DFT results

formula	symmetry	case	theory	remark	result	observed
monoclinic As2Te3	-	niobium dopant on an arsenic site (Nb_As) (3-fold site), sublattice concentration 1/12	r2SCAN0	doubtful: a hybrid seldom loses a moment, so this one has probably kept a false state from its start	calculated largest energy gap near the Fermi level 1.076 eV; calculated E_LUMO − E_HOMO 1.076 eV; total spin moment m_s of the cell 0.000 μ_B; highest spin moment of any atom 0.689 μ_B	undoped As2Te3 (C2/m): band gap 1.0 eV (298 K)
Rb4PbBr6	R-3c, No. 167	-	PBE0	-	calculated largest energy gap near the Fermi level 5.537 eV; calculated E_LUMO − E_HOMO 5.537 eV	-
Cu2CdSnS3Se	Cm, No. 8	neutral vacant selenium site (Va_Se), 32-atom supercell	HISS	-	calculated largest energy gap near the Fermi level 1.646 eV; calculated E_LUMO − E_HOMO 1.646 eV	-
Ba2LaRuO6	R-3	Lu substituting for Ba, 1 in 6	PBE0	not the ground state; doubtful	calculated largest energy gap near the Fermi level 1.139 eV	-
KNa2LaCl6	R3, No. 146	neutral vacant chlorine site (Va_Cl) (site 2 of 2), 30-atom supercell	DFT-PBEsol	-	calculated largest energy gap near the Fermi level 4.090 eV; calculated E_LUMO − E_HOMO 0.154 eV	-
MgGeAs2	I-42d, No. 122	molybdenum dopant on a germanium site (Mo_Ge), sublattice concentration 1/8	HISS+SOC	doubtful	calculated largest energy gap near the Fermi level 1.020 eV	-
CaGeO3 perovskite	Pnma, No. 62	tin dopant on a germanium site (Sn_Ge), sublattice concentration 1/8	DFT-HSE06	-	calculated largest energy gap near the Fermi level 3.935 eV; calculated E_LUMO − E_HOMO 3.935 eV	-
cubic AlN	F-43m, No. 216	cobalt dopant on an aluminum site (Co_Al), x_Co = 12.5%	DD-RSH-CAM	doubtful	calculated largest energy gap near the Fermi level 2.932 eV	undoped AlN (zinc blende, F-43m): band gap 5.34 eV (indirect)
Ga2AlPSb2	I-4m2, No. 119	selenium dopant on an antimony site (Se_Sb), sublattice concentration 1/10	DFT-HSE06	-	calculated largest energy gap near the Fermi level 1.147 eV; calculated E_LUMO − E_HOMO 0.000 eV	-
BaCuSi2P3	P21/m	Na substituting for Ba, 1 in 6	DFT-PBEsol	-	calculated largest energy gap near the Fermi level 0.243 eV; calculated E_LUMO − E_HOMO 0.000 eV	-
Hf3S5Te	P31m	-	DD-RSH-CAM	-	calculated largest energy gap near the Fermi level 1.591 eV; calculated E_LUMO − E_HOMO 1.591 eV	-
CoC6N6H8O2	C2/m	-	HSEsol	-	calculated largest energy gap near the Fermi level 3.982 eV; calculated E_LUMO − E_HOMO 3.982 eV; highest spin moment of any atom 2.705 μ_B	-
α-CaB2H8	Fddd, No. 70	neutral vacant hydrogen site (Va_H) (site 1 of 2), 44-atom supercell	DFT-r2SCAN	-	calculated largest energy gap near the Fermi level 2.591 eV; calculated E_LUMO − E_HOMO 2.055 eV	-
YAgW2O8	C2/m, No. 12	-	PBE0	-	calculated largest energy gap near the Fermi level 5.428 eV; calculated E_LUMO − E_HOMO 5.428 eV	-
CsO3Br	R3m, No. 160	chlorine dopant on a bromine site (Cl_Br), sublattice concentration 1/9	TM	-	calculated largest energy gap near the Fermi level 4.614 eV; calculated E_LUMO − E_HOMO 4.614 eV	-
CuBC4N4	P-43m, No. 215	-	HSE12s	-	calculated largest energy gap near the Fermi level 5.119 eV; calculated E_LUMO − E_HOMO 5.119 eV	-
tetragonal Cu2CdGeSe4	-	antimony dopant on a germanium site (Sb_Ge), sublattice concentration 1/4	DFT-HSE06	-	calculated largest energy gap near the Fermi level 0.249 eV; calculated E_LUMO − E_HOMO 0.000 eV	undoped Cu2CdGeSe4 (α, stannite type, I-42m): band gap 1.2 eV
delafossite LaCuO2	R-3m, No. 166	-	DFT-HSE06	-	calculated largest energy gap near the Fermi level 3.827 eV; calculated E_LUMO − E_HOMO 3.827 eV	-
Rb2MnCl6	Fm-3m, No. 225	iodine dopant on a chlorine site (I_Cl), sublattice concentration 1/24	HISS	-	calculated largest energy gap near the Fermi level 1.484 eV; calculated E_LUMO − E_HOMO 1.484 eV; total spin moment m_s of the cell 12 μ_B; highest spin moment of any atom 3.541 μ_B	-
NiTaO4	I41md	neutral H interstitial, 36-atom cell	DFT-HSE06	-	calculated largest energy gap near the Fermi level 0.943 eV; total spin moment m_s of the cell 7 μ_B; highest spin moment of any atom 1.583 μ_B	-
Cd2ZnTe3	P1, No. 1	-	DFT-HSE06	-	calculated largest energy gap near the Fermi level 1.595 eV; calculated E_LUMO − E_HOMO 1.595 eV	-
Ge2AlTaO6	-	bismuth dopant on a germanium site (Bi_Ge) in a sheet, sublattice concentration 1/6	rSCAN	-	calculated largest energy gap near the Fermi level 2.374 eV; calculated E_LUMO − E_HOMO 0.690 eV	-
delafossite AgGaO2	R-3m, No. 166	tungsten dopant on a gallium site (W_Ga), sublattice concentration 1/7	optB88-vdW	doubtful: the moment doesn't fit the electron count, so bands are partly filled on this k-mesh	calculated largest energy gap near the Fermi level 0.754 eV; calculated E_LUMO − E_HOMO 0.000 eV	undoped AgGaO2 (α, delafossite, R-3m): band gap 2.38 eV
Cd4Hg2S3Se3	Pmm2, No. 25	phosphorus dopant on a selenium site (P_Se) (site 1 of 3), sublattice concentration 1/6	DFT-HSE06	-	calculated largest energy gap near the Fermi level 0.860 eV; calculated E_LUMO − E_HOMO 0.000 eV	-